4H-NbSe2, silver-for-niobium substitution (Ag_Nb) (site 3 of 3), 1 out of 12 | r²SCAN+D3(BJ) | mean density of states in a window of roughly ±0.4 eV centred on EF 0.704 states/eV per atom
MgBe7C4 [P-43m] | RPA@r²SCAN | Mg2C–Be2C mixing energy (Fm-3m endmembers as reference) 171.1 meV per atom
CuAl2O4 spinel, neutral copper monovacancy (V_Cu), 28 atoms per supercell | r2SCAN | average outward relaxation of the first-neighbor shell around the defect 0.066 angstrom | maximum host-atom displacement 0.076 angstrom
Ca4NBiSe [Cmcm], neutral hydrogen interstitial (H_i), 28-atom supercell, elemental reference states | PET-MAD-S 1.6+D3(BJ) (machine-learned potential) | E_form 0.38 eV
SrPb2Se3 [Immm] | HSE06 | atomic volume 29.9 Å³ per atom
IrCoPtAl [P4mm], (110) surface, 5.9 Å thin film | SCAN+rVV10 | electron work function 5.04 eV
TaW3Mo3N7 [Cm], Nb substituting for Mo (site 1 of 3), 1 in 9 | HSE06 | mean density of states in a window of roughly ±0.4 eV centred on EF 0.369 states/eV per atom
Sr2Ni2As2N [C2/m] | PBEsol | wavenumber of the lowest-lying optical phonon at the Brillouin zone centre (negative if imaginary) 79.21 cm^-1
Co2NiCu3 [P3m1], (11-20) surface, 3.7 Å thin film | r2SCAN | surface energy per unit area 2.16 J m-2
LaN2 [C2/c], (010) surface, 8.2 Å thin film | r2SCAN | mean density of states in a window of roughly ±0.2 eV centred on EF 0.573 states/eV per atom
Zr3S [I-4], (110) surface, 15.2 Å film | r²SCAN+SOC | electron work function 3.19 eV
Au2Cu4MgZn [C222] | PBEsol | atomic volume 13.7 Å³ per atom
Ru3Te8 [R-3], neutral ruthenium-on-tellurium antisite defect (Ru_Te) (3-fold site), 33 atoms per supercell | optB88-vdW | calculated HOMO-LUMO gap 0.000 eV
PH4I [P4/nmm], sheet, 3-layer slab | vdW-DF-C09 | valence band maximum below the vacuum level 6.52 eV
MgIn2HfO6 [R3], neutral In vacancy (site 1 of 2), 40-atom cell, from the pure elements | SevenNet-0 (machine-learned potential) | E_form 7.40 eV
Bi4Se3SCl4 [Pm] | r²SCAN+D3(BJ) (remark: doubtful: the cell and its end members may not have kept one structure) | BiSCl–BiSeCl mixing energy (Pnma endmembers as reference) 3.213 meV per atom